crystal  space group  case  method  remark  result
the Σ55 (9-52)[11-2] symmetric tilt grain boundary in fcc Ir  -  -  DFT (r2SCAN)  -  largest interstitial void radius, measured to the nearest nucleus 2.28 Å
SiCO glass without hydrogen (carbon content 9 at.%, represented by Si42C10O64)  -  reaction Si-O + H2 → Si-H + H-O of one molecule with one Si-O bond, site selected as typical, Si–O distance 1.63 Å, first shell of 4 O for the attacked Si and 2 Si for the leaving O, Si–O–Si = 134°  r2SCAN+rVV10  not checked against measurements; the glass is a bond-switching model  relative energy ΔE of the reactant complex (free gas + empty glass = 0) 0.06 eV
gas-phase dissociative electron attachment e⁻ + InMe(OH)2 → InMe(OH)⁻ + OH  -  -  ωB97M-V//ωB97X-D3(BJ)  not checked against measurements  thermodynamic threshold (T = 0 K) 2.10 eV
5-layer stack of WS2 in AbA BcB CaC AcA BaB stacking  -  bottom-up stacking notation, uppercase anions  DFT (LDA)  not checked against measurements  V_2 − V_1 (mean electrostatic potential at each layer's atoms, layers numbered from the bottom) -66.7 mV; V_3 − V_2 (mean electrostatic potential at each layer's atoms, layers numbered from the bottom) -78.4 mV; V_4 − V_3 (mean electrostatic potential at each layer's atoms, layers numbered from the bottom) 0.1 mV; V_5 − V_4 (mean electrostatic potential at each layer's atoms, layers numbered from the bottom) 66.5 mV
monoclinic InGaZnO4  No. 10  Ti(Ga) defect, Ga and Zn ordered in rows, charge +1, atom: O with 1 Ti at 1.81 Å and 2 Zn at 2.00 Å, 1.8 Å from the defect  r2SCAN ΔSCF  such values missed their lab check  O 1s XPS chemical shift vs. the equivalent site in the defect-free crystal 0.45 eV; ΔE_B(O 1s) relative to the perfect-crystal O site average 0.52 eV; O 1s initial-state CLS vs. the equivalent site in defect-free bulk 0.67 eV; final-state term of the O 1s CLS (referenced to the equivalent site in the defect-free bulk) -0.22 eV
freestanding polar orthorhombic (Pmn2_1) HfO2 (011) slab with 4 cation layers  -  indexed with a = 3.4 Å, b = 5.1 Å, c = 3.8 Å, no adsorbates, positive and negative faces defined by the polarization of the unrelaxed slab  LDA on r2SCAN+rVV10 geometries  not checked against measurements  polymorph energy of the bulk from which the slab was cut, measured from the monoclinic (P21/c) bulk 101.0 meV per cation
elementary step SiCl3CH3* → CH3* + SiCl3* on Ni-terminated δ-phase Ni2Si(100) (b < a < c setting)  -  -  RPBE//rev-vdW-DF2  not checked against measurements  reaction energy with each species adsorbed separately -0.08 eV
gas-phase dissociation EtOH⁺ → CH2CH2OH + H⁺  -  parent molecule: ethanol  ωB97M-V//ωB97X-D3(BJ)  not checked against measurements  fragmentation energy at 0 K 7.59 eV
AlH3I surface species on an Al3Ta(110) slab with aluminum termination  -  -  rev-vdW-DF2  this method missed its lab check  formation energy E_f with respect to solid aluminum and gaseous HI and H2 -2.43 eV
gas-phase abstraction Rh(acac)(cod) + H → Rh(cyclo[CH2CH2CHCHCH2CHCHCH])(acac) + H2  -  acac: acetylacetonate, cod: 1,5-cyclooctadiene  transition-state theory with Eckart tunneling on r2SCAN-D4//ωB97X-D3(BJ)  not checked against measurements  log₁₀ of the rate coefficient in cm³ molecule⁻¹ s⁻¹ at 100 °C in the high-pressure limit -9.0; log₁₀ of the rate coefficient in cm³ molecule⁻¹ s⁻¹ at 200 °C in the high-pressure limit -9.2; log₁₀ of the rate coefficient in cm³ molecule⁻¹ s⁻¹ at 300 °C in the high-pressure limit -9.3; log₁₀ of the rate coefficient in cm³ molecule⁻¹ s⁻¹ at 400 °C in the high-pressure limit -9.4
one Na atom on a free-standing pristine HfSe2 monolayer with the octahedral 1T structure  -  -  RPBE on r2SCAN+rVV10 geometries  not checked against measurements; may not be converged  out-of-plane migration barrier through the layer from the landing site 4.00 eV
thermal ALD of Rh on Rh(111) from Rh(CH2CHCHCH2)Cp, then O2  -  doses: 10 Pa for 2 s then 100 Pa for 10 s, with 5 s purges  a mean-field microkinetic model on optB88-vdW//rev-vdW-DF2 (worse than guessing on published processes)  this model missed its lab check; the precursor already loosens a ligand as it lands; the model has no sink for the precursor's carbon, so any that stays limits growth  low-temperature edge of the ALD window for temperatures scanned from 50 to 400 °C 200 °C